{"formula": "As4O4Cl4", "sg": "I-4", "xc": "r2SCAN+rVV10", "field gradient Vzz at As [10²¹ V/m²]": -24.65, "asymmetry η of the gradient at As": 0.13, "quadrupole resonance frequency of ⁷⁵As [MHz]": 93.0, "quadrupole coupling of ⁷⁵As [MHz]": 185.4}
{"formula": "K2NaAlAs2", "sg": "Ibam", "xc": "r2SCAN+rVV10", "field gradient Vzz at As [10²¹ V/m²]": -8.16, "asymmetry η of the gradient at As": 0.04, "quadrupole resonance frequency of ⁷⁵As [MHz]": 30.7, "quadrupole coupling of ⁷⁵As [MHz]": 61.39}